When As incorporated on the Si sublattice (As(Si)) in Ti5GeSi2 (#69) (substitution level 1/8) is calculated with HSE06 hybrid DFT (remark: doubtful: it includes the strain energy of another functional's geometry), the substitutional energy is -0.57 eV. We ran r2SCAN meta-GGA on Bi incorporated on the Te sublattice (Bi(Te)) in Pb2CdSeTe2 (#164) (substitution level 1/8) and found that its substitutional energy is 1.77 eV.